Crystal & Symmetry & Case & Theory & Result \\
\hline
monoclinic Sc$_{6}$C$_{2}$NS$_{3}$(10-1) & C2/m & outermost layer 3 Sc, subsurface C$_{2}$NS$_{3}$ & r2SCAN & perpendicular relaxation of the outermost scandium atoms away from the slab's central plane -0.15 angstrom \\
Ba2ZnF6 & I4/mmm & - & r2SCAN & calculated energy band gap 5.71 eV \\
orthorhombic CsFe$_{2}$Se$_{3}$(010) & Cmcm & outermost layer Cs, subsurface Se & r²SCAN+rVV10 & calculated E$_{g}$(surface) 1.29 eV \\
hafnon (hafnium silicate) & - & P$_{Si}$–P$_{Si}$ complex & HSE06 & μ$_{spin}$(q = +2) 0 μB; μ$_{spin}$(q = 0) 0 μB; μ$_{spin}$(q = -2) 0 μB \\